formula, space group, theory, remark, result
ZnBeSe2, I-42d, DFT (r2SCAN), -, electronic permittivity by r2SCAN 6.01
Sm2O2Se, P-3m1, DFT (PBE), -, density 7.24 g/cm³; energy above competing phases -97 meV/atom
YZrI6, P-62m, hybrid DFT (HSE06), -, calculated least direct gap 1.66 eV
Ti4VMn6Co, R-3m, DFT (r2SCAN), -, net moment 0.9 μB per atom
K3RhO3, P-1, DFT (r2SCAN), -, density 3.53 g/cm³; cohesive energy 3.65 eV/atom
NaTlF2, R-3m, DFT (r2SCAN), -, density 6.77 g/cm³; energy above competing phases 72 meV/atom; cohesive energy 3.57 eV/atom
Rb2TaBr6, I4/mmm, r2SCAN+rVV10, -, volume 32 Å³ per atom
CaRh6As4, P-6m2, the RPA on formation and cohesion (on PBEsol's orbitals), from grey As, formation energy by the RPA -0.67 eV per atom
NiVO3, P-1, DFT (r2SCAN), -, volume 10 Å³ per atom
Ra2LaBiO6, C2/m, DFT (r2SCAN), -, volume 18 Å³ per atom
Fe3Al2Ge3, P-1, hybrid DFT (HSE06), -, calculated band gap 0.3 eV
CrFeBe4, P-3m1, DFT (r2SCAN), -, energy of formation -0.2 eV per atom